Compound, Theory, Remark, Barrier for exchange with a surface atom [eV]
single W adatom on the Cu(100) surface whose outermost layer is one-quarter Ta, PBEsol, "not checked against measurements; a lower site may have been missed; the adatom is metastable, as it's lower once it enters or rearranges the surface; it may sink or react before it hops; the adatom is partly embedded, or the surface buckles under it; the added element's arrangement is assumed", 0.148